Computed values

At the harmonic transition-state theory on optB88-vdW//rev-vdW-DF2 level, the reaction Rh(C2H4)2(acac)* → Rh(C2H4)2* + acac* on Rh(111) precovered with 10.2 Si per nm² (1.57 nm² cell, acac: acetylacetonate) (remark: the same calculation in rev-vdW-DF2 missed its lab check on clean surfaces' barriers; the saddle has no imaginary mode on a rigid slab; the surface itself rearranges; may be too fast, as any rise to the separated fragments isn't counted) shows a log10 of the reaction probability per collision from the gas (300 °C) of 0.0. At the harmonic transition-state theory on RPBE//rev-vdW-DF2 level, the reaction (CH3)2NNH2* → N(CH3)2* + NH2* on Ru(0001) precovered with 1.3 dmpd per nm² (1.59 nm² cell, dmpd: 2,4-dimethylpentadienyl) (remark: any barrier to entering the layer is left out; may be too fast, as any rise to the separated fragments isn't counted) shows a log10 of the reaction probability per collision from the gas (300 °C, if the layer doesn't block it) of -7.7. According to harmonic transition-state theory on rev-vdW-DF2, the surface reaction HCHO* → CH$_{2}$* + O* on the (111) face of iridium at an initial methylcyclopentadienyl (MeCp) coverage of 1.9 nm⁻² (1.61 nm² cell) (remark: this method missed its lab check on clean surfaces' barriers; any barrier to entering the layer is left out) has a log10 of the reaction probability per collision from the gas (300 °C, if the layer doesn't block it) of -4.4.